With DD-PBE0, we obtain for Al2BP3 in P3m1 ((0001) biaxial strain, ε = -1.5%) a theoretical minimum vertical band gap of 2.058 eV.
With PET-OMat-S (machine-learned potential), we obtain for LaNiGe in I41md a lowest Γ-point phonon frequency excluding acoustic modes (imaginary reported as negative) of 60.00 cm^-1.
With r2SCAN+D3(BJ), we obtain for CdHg5S2Se4 in P1 ((001) biaxial strain, ε = +0.5%) a cell volume per atom of 27.9 Å^3/atom.
With PET-OMat-S (machine-learned potential), we obtain for Cd3ZnSe4 in Amm2 a cell volume per atom of 28.3 Å^3/atom.